First-principles data

| crystal | space group | case | theory | remark | result |
|---|---|---|---|---|---|
| Sb2Te5 | Fdd2 | - | HSE06 hybrid DFT | - | enthalpy of formation -0.03 eV per atom |
| As3BiCd2Pb2 | C2 | - | HSE06 hybrid DFT | - | volume per atom 32.0 Å³ per atom |
| AsCs2NO6 | Pmm2 | - | HLE16 | doubtful | effective mass of electrons 2.26 m0 |
| AlBN2 | Pmn21 | -1.5% biaxial (001) strain at constant perpendicular cell length | DFT (PBEsol) | - | E(ε) − E(0) 8.345 meV per atom; average of the two in-plane principal stresses (tension taken as positive) -11.19 GPa |
| CoCuPt | Imm2 | - | DFT-LDA | doubtful: it includes the strain energy of another functional's geometry | enthalpy of formation 0.01 eV per atom |
| CGaMo2 | R3m | - | DFT (PBEsol) | - | elastic tensor component C13 165.0 GPa; elastic tensor component C33 353.3 GPa; elastic tensor component C44 145.2 GPa; directionally averaged bare plasma frequency 5.099 eV; Drude plasma frequency for light polarized in the basal plane 5.783 eV; Drude plasma energy ħω_p along the c axis 3.333 eV |
| ordered CaS0.75Se0.25 | P4/mmm | under an applied pressure of 0.5 GPa | r²SCAN+SOC | - | volume per atom 23.7 Å³ per atom |
| Cd6O8Sn | Fm-3m | - | MS1 | doubtful: the gap is so narrow that the bands may be inverted | effective mass of electrons 0.16 m0 |
| CdMg3O4 | Cmmm | - | BEEF-vdW | - | arithmetic mean of the Voigt and Reuss shear moduli 85.20 GPa; Young's modulus E in the Hill approximation 212.3 GPa; Hill-averaged Poisson ratio 0.246; isotropic aggregate V_P 7.280 km/s; transverse wave speed c_T in a polycrystalline solid 4.224 km/s |
| Ba2O6SbY | R-3 | - | GAM | - | arithmetic mean of the Voigt and Reuss shear moduli 76.82 GPa; Young's modulus E in the Hill approximation 191.3 GPa; elastic tensor component C11 226.0 GPa; elastic tensor component C12 73.27 GPa; elastic tensor component C13 76.12 GPa |
| AlN2Nb | P3m1 | - | DFT (PBEsol) | - | in-plane ρ_0 × λ (⊥ c) 16.90 10⁻¹⁶ Ω m²; ρλ along the c-axis 16.13 10⁻¹⁶ Ω m² |
| Zn3Al | C2/m | - | optB88-vdW | without LO-TO splitting | top zone-centre optical mode 286 cm-1 |